DFT results

the reaction Ru(chd)(CO)3* → Ru(chd)(CO)2* + CO* on Ru(0001) precovered with 10.1 H per nm² (1.59 nm² cell, chd: 1,3-cyclohexadiene) was studied in r2SCAN+rVV10//rev-vdW-DF2 (remark: the same calculation in rev-vdW-DF2 missed its lab check on clean surfaces' barriers; the search may have missed a lower arrangement of the layer; no saddle was found on the path), where its energy of the proposed path's top above the adsorbed reactant equals 0.11 eV, its energy of the proposed path's top relative to the gas-phase reactant equals -3.62 eV and its energy of the proposed path's top less that on the clean surface, both relative to the gas equals 0.55 eV.